Computed values

Crystal; Case; Method; Remark; Result
[GaCl(OH)(H2O)4]⁺(aq); six-coordinate octahedral, total spin 0; B3LYP-D4/C-PCM with 12 explicit outer waters; -; "d_avg(Ga–Cl) 2.327 Å; average Ga–OH bond length 1.928 Å; average Ga–O_w bond distance 2.055 Å; number of hydrogen bonds donated to outer-sphere water molecules 8; total number of HBs accepted from the outer solvating waters 4"
aqueous [GaCl5]²⁻; trigonal bipyramidal, singlet; B3LYP-D4/C-PCM with 12 explicit outer waters; a species often fell apart among outer waters; "d_avg(Ga–Cl) 2.349 Å; number of hydrogen bonds donated to outer-sphere water molecules 0.00; total number of HBs accepted from the outer solvating waters 8"